the reaction [Sn(H2O)5]²⁺ + F⁻ ⇌ [SnF(H2O)3]⁺ + 2 H2O in aqueous solution was studied in PBE0-D3(BJ)/SMD//B3LYP-D4 with 12 explicit outer waters (remark: the same calculation in ωB97M-V/SMD missed its lab check; the method's mean absolute error on like measurements is 2.2 log units), where its log K for binding at 25 °C equals 4.6.

Within r2SCAN-D4/SMD//B3LYP-D4 with no outer waters, [Co(H2O)6]³⁺ + C2H3O2⁻ ⇌ [Co(C2H3O2)(H2O)5]²⁺ + H2O in water (ligand, in any protonation state: acetate) (remark: the same calculation in ωB97M-V/SMD missed its lab check; the method's mean absolute error on like measurements is 8.8 log units) is found to have a log K for binding at 25 °C of 19.6.

the aqueous equilibrium [Ca(H2O)8]²⁺ + C2O4²⁻ ⇌ [Ca(C2O4)(H2O)6] + 2 H2O (ligand, in any protonation state: oxalate) was studied in PBE0-D3(BJ)/SMD//B3LYP-D4 with 12 explicit outer waters (remark: the same calculation in ωB97M-V/SMD missed its lab check; the method's mean absolute error on like measurements is 2.2 log units), where its log K for binding at 25 °C equals 5.9.

the aqueous equilibrium [Ru(H2O)6]³⁺ + C6H4NO2⁻ ⇌ [Ru(C6H4NO2)(H2O)4]²⁺ + 2 H2O (ligand, in any protonation state: picolinate) was studied in ωB97M-V/C-PCM//B3LYP-D4 with no outer waters (remark: the same calculation in ωB97M-V/SMD missed its lab check), where its log K for binding at 25 °C equals 37.4.

[Fe(H2O)6]³⁺ + CH2N5⁻ ⇌ [Fe(CH3N5)(OH)(H2O)4]²⁺ + H2O in water (ligand, in any protonation state: 5-aminotetrazolate) was studied in PBE0-D3(BJ)/SMD//B3LYP-D4 with 12 explicit outer waters (remark: the same calculation in ωB97M-V/SMD missed its lab check; the method's mean absolute error on like measurements is 2.2 log units), where its log K for binding at 25 °C equals 6.5.

Within PBE0-D3(BJ)/SMD//B3LYP-D4 with 12 explicit outer waters, the formation of [Co(CHO2)(H2O)5]⁺ from [Co(H2O)6]²⁺ and CHO2⁻ with release of H2O in aqueous solution (ligand, in any protonation state: formate) (remark: the same calculation in ωB97M-V/SMD missed its lab check; the method's mean absolute error on like measurements is 2.2 log units) is found to have a log K for binding at 25 °C of 3.3.

the aqueous equilibrium [Ce(H2O)8]³⁺ + NO3⁻ ⇌ [Ce(NO3)(H2O)8]²⁺ (ligand, in any protonation state: nitrate) was studied in ωB97M-V/C-PCM//B3LYP-D4 with no outer waters (remark: the same calculation in ωB97M-V/SMD missed its lab check), where its log K for binding at 25 °C equals 4.7.

Within ωB97M-V/SMD//B3LYP-D4 with 12 explicit outer waters plus a DLPNO-CCSD(T) correction found without them, the formation of [Cu(C4H5NO4)(H2O)]⁻ from [Cu(H2O)4]⁺ and C4H5NO4²⁻ in aqueous solution with release of 3 H2O (ligand, in any protonation state: L-aspartate) (remark: the same calculation in ωB97M-V/SMD missed its lab check; the method's mean absolute error on like measurements is 2.3 log units) is found to have a log K for binding at 25 °C of 12.1.